Simulation summary

free-standing HfO$_2$ slab (parent phase: monoclinic P21/c, orientation: (001), cation layers: 6), 1 × (2 N replacing 3 O) per surface in a 26 Å² cell by r2SCAN on r2SCAN+rVV10 geometries (remark: not checked against measurements) → surface energy γ (mean of both faces, relative to the crystal and free NH3 and H2O at 0 K) 5.10 J m-2, formation energy relative to bulk monoclinic P21/c and gas-phase NH$_3$ and H$_2$O at 0 K 1398.8 meV per cation, energy of the substituted film plus released H$_2$O minus that of the bare film plus consumed NH$_3$, per 3 O replaced by 2 N 5.485 eV, absolute electrostatic potential energy difference between the vacuum regions on either side of the slab 0.00 eV
a free-standing (011) film of 12 cation layers cut from polar orthorhombic (Pca21) ZrO2, polar axis c, with 1 × (F⁻ added on the positive face and O replaced by F on the negative face) per 38 Å² cell by LDA on r2SCAN+rVV10 geometries (remark: not checked against measurements) → surface energy γ (mean of both faces, relative to the crystal and free HF and H2O at 0 K) 1.03 J m-2, formation energy relative to bulk monoclinic P21/c and gas-phase HF and H$_2$O at 0 K 243.4 meV per cation, bulk energy of the parent phase with respect to monoclinic P21/c bulk 40.1 meV per cation, vacuum level offset ΔE$_{vac}$ (positive polar face minus negative polar face) 1.91 eV